| compound | space group | theory | result |
|---|---|---|---|
| tetragonal NaCa4Sb3 | #140 | GGA-PBE | magnetization M 0.10 μ_B/atom |
| trigonal NiAuGe2 | #164 | r²SCAN | incompressibility 128 GPa |